DFT results

Compound & Symmetry & Theory & Volume [Å³ per atom] \\
\hline
CuSc$_2$TaN$_4$ & #11 & DFT (r2SCAN) & 11.3 \\